{"compound": "YPdSi2", "space_group": "Cmcm", "method": "r²SCAN", "density of states at the Fermi energy [per eV per atom]": 0.31}
{"compound": "Pd-Cu-Ag compound PdCu2Ag", "space_group": "P4/mmm", "method": "r²SCAN", "density of states at the Fermi energy [per eV per atom]": 0.26}